{"compound": "TaNiSi", "space_group": "No. 62", "system": "(100) face, 9.2 Å film", "method": "HSE06", "remark": "doubtful: it includes the strain energy of another functional's geometry", "surface energy γ [J/m^2]": 3.25}
{"compound": "KN3", "space_group": "R-3m", "system": "(11-20) surface, 4.1 Å film", "method": "PBEsol", "surface energy γ [J/m^2]": 0.15}
{"compound": "PbCd3Se2Te2", "space_group": "No. 38", "system": "(010) face, 15.1 Å film", "method": "HSE06", "surface energy γ [J/m^2]": 0.13}
{"compound": "CaCu2Al", "space_group": "No. 160", "system": "(11-20) face, 4.2 Å film", "method": "r2SCAN", "surface energy γ [J/m^2]": 1.14}
{"compound": "Ce2N2Se", "space_group": "P-3m1", "system": "(10-11) surface, 12.1 Å film", "method": "PBEsol", "surface energy γ [J/m^2]": 1.30}
{"compound": "Ca8PtIn2", "space_group": "No. 12", "system": "(001) face, 6.7 Å film", "method": "r2SCAN+SOC", "remark": "doubtful: it includes the strain energy of another functional's geometry", "surface energy γ [J/m^2]": 0.70}
{"compound": "VMo", "space_group": "No. 129", "system": "(100) face, 12.2 Å film", "method": "r2SCAN", "remark": "doubtful: the cells may differ in a second way, such as a distortion that only some of them made, so their differences needn't come from the stated change", "surface energy γ [J/m^2]": 3.33}
{"compound": "V3Ir", "space_group": "No. 225", "system": "(110) face, 6.3 Å film", "method": "GAM", "remark": "doubtful: it includes the strain energy of another functional's geometry", "surface energy γ [J/m^2]": 3.22}